crystal, space group, case, functional, electron work function [eV]
Ti2Mn2CoIrSi2 (100), "P-4m2, tetragonal", "TiMnCoSi-terminated, with TiMnIrSi beneath", r2SCAN, 4.4
rhombohedral chromium sesquiselenide (10-10), "R-3, rhombohedral", "Cr2Se3-terminated, with Cr2Se3 beneath", r2SCAN, 5.3
VIr3, Pm-3m, "(111) surface, ending in VIr3 over VIr3", r2SCAN, 5.4
LaRh2ZnSi, P4/nmm, "(001) surface, ending in Rh over La", r2SCAN, 3.6
CrIr3 (100), "Pm-3m, cubic", "terminated by 2 Ir, with CrIr beneath", r2SCAN, 5.3
L21 Co2NbSn (100), -, "terminated by 2 Co, with NbSn beneath", r2SCAN, 4.3
Co3Ni (100), "Pm-3m, cubic", "terminated by 2 Co, with CoNi beneath", r2SCAN, 4.4
Y2Ge3, Immm, "(011) surface, ending in half a plane of Ge over Y", r2SCAN, 3.8
Sc3ZrSn2C2 (10-10), "P3m1, trigonal", "terminated by Sn (out of Sc2Sn), with ScZr (out of ScZrSn) and 2 C beneath", r2SCAN, 3.5
NaCl-type yttrium monoarsenide (110), -, "YAs-terminated, with YAs beneath", r2SCAN, 3.8
Zr23S32, P1, "(100) surface, ending in ZrS2 (out of Zr5S8) over Zr, Zr4S7 (out of Zr4S8) and Zr6S8", r2SCAN, 4.2
AlB2-type erbium disilicide (10-10), -, "Si-terminated, with Er beneath", r2SCAN, 4.6